Calculated properties

KInGaAlS4 (C2/c, No. 15); HSEsol; computed band gap E_g: 2.35 eV
Bi2Sb (Pmma, No. 51); r2SCAN+rVV10; formation energy per atom: 0.05 eV per atom
BaAlGe3 (I4mm), spin-orbit: if heavy; linear response in r2SCAN; r2SCAN electron-phonon coupling constant λ including any spin-orbit correction: 0.58
Sc4Si7 (Pmm2, No. 25); DFT-PBEsol; net magnetic moment μ: 0.00 μB per atom
Ti4Ge2N7 (P-3m1); DFT-r2SCAN; net magnetic moment μ: 0.00 μB per atom
alpha-Ba2ZrF8 (012); r2SCAN+rVV10; E_surf: 0.66 J/m²
Li4B5C3 (P-6m2, No. 187); a learned potential, on a structure that the potential relaxed and DFT didn't; V_MLIP (MLIP-relaxed geometry, not DFT-relaxed): 7.87 A^3/atom; ΔE_f with both energy and relaxation from an ML potential instead of DFT: -0.284 eV per atom; machine-learned force field energy above the hull of competing phases (MLFF-optimised geometry, not optimised by DFT): 127 meV atom⁻¹
AgAuSb2Te2 (Cc, No. 9), temperature: 600, bands: hse06, carriers: holes, doping: 19; AMSET without the carriers' screening of phonons (r2SCAN's bands fitted to HSE06's, with spin-orbit coupling); inverse hole lifetime due to polar phonons in the impurity-free crystal at 600 K: 17.4 per ps; Seebeck coefficient calculated with AMSET at 600 K and a hole concentration of 10¹⁹ cm⁻³: 425 μV K⁻¹